Computed values

Rb2TiCl4Br2 (I4/mmm), (100) surface, 7.1 Å film by GW (G0W0 from r2SCAN) → theoretical minimum direct energy gap 5.539 eV
RhPt2Sn4 (R-3m), (10-11) surface, 7.2 Å film by DFT-r2SCAN → work function Φ 4.3 eV
Zr2TiPdTe8 (Pm, monoclinic), two-dimensional crystal, 1 layer by DFT-HSE06 (remark: doubtful: it includes the strain energy of another functional's geometry) → formation energy -0.8 eV atom⁻¹
ordered Hg0.5Zn0.5S (Pmc2_1, orthorhombic), (010)-oriented surface, 13.8 Å film by DFT-HSE06 → theoretical minimum direct energy gap 1.966 eV
Hf2CoGe2 (Cmmm, orthorhombic), iridium-for-cobalt substitution (IrCo), 1 in 6 by r2SCAN+rVV10 → ΔE_sub -1.2 eV
YB4 (yttrium tetraboride) (P4/mbm, tetragonal), bromine-for-boron substitution (BrB) (site 2 of 3), 3.12% Br by TPSS → density of electronic states g(E) within roughly 0.4 eV on either side of the Fermi level 0.160 states/eV per atom
L12 Pd3Sn (Pm-3m), Mo substituting for Pd, 1 in 24 by optB88-vdW (remark: doubtful: the moment doesn't fit the electron count, so bands are partly filled on this k-mesh) → net spin magnetic moment per cell 2.588 Bohr magnetons, maximum atom-resolved spin moment 1.337 Bohr magnetons
Y5SbBi4 (Immm), neutral Bi vacancy (site 2 of 2), 30-atom cell, from the pure elements by DFT-HSE06 (remark: doubtful: it includes the strain energy of another functional's geometry) → E_form 3.2 eV